DFT results

DyCoSi in No. 62 | r2SCAN | K<sub>0</sub> 96 GPa
YZr<sub>3</sub>N in No. 221 | r2SCAN | K<sub>0</sub> 114 GPa
Pd6PtZn2 in P42/mnm | r2SCAN | K<sub>0</sub> 181 GPa
Sr<sub>3</sub>CoGaO<sub>6</sub> in No. 167, ISPIN = 1 | r2SCAN | K<sub>0</sub> 135 GPa
PtAu<sub>5</sub> in No. 12 | r2SCAN | K<sub>0</sub> 169 GPa
Lu<sub>8</sub>Y<sub>7</sub>GaO<sub>24</sub> in No. 164 | r2SCAN | K<sub>0</sub> 151 GPa
Ba<sub>3</sub>PdAs<sub>2</sub> in No. 62 | r2SCAN | K<sub>0</sub> 36 GPa
Sc2Ni2Sn in P4/mbm | PBEsol | K<sub>0</sub> 114 GPa
(NO<sub>2</sub>)<sub>8</sub>Rh(AsF<sub>6</sub>)<sub>7</sub>F<sub>6</sub> in No. 2 | r²SCAN+rVV10 | K<sub>0</sub> 21 GPa
cesium tetramolybdate (Cs<sub>2</sub>Mo<sub>4</sub>O<sub>13</sub>) in No. 2 | r²SCAN+rVV10 | K<sub>0</sub> 31 GPa
LaNiSb in No. 194 | r2SCAN | K<sub>0</sub> 88 GPa
K2GeOS2 in Cmc21 | r2SCAN | K<sub>0</sub> 25 GPa
SrHfZr2N4 in R3m | r2SCAN | K<sub>0</sub> 208 GPa
MnCo<sub>5</sub>Ga<sub>4</sub> in No. 166 | r2SCAN | K<sub>0</sub> 181 GPa
Ti7Ta8SnC16 in P-1 | r2SCAN | K<sub>0</sub> 288 GPa
Mn<sub>3</sub>Ni<sub>12</sub>Sb in No. 123 | r2SCAN | K<sub>0</sub> 185 GPa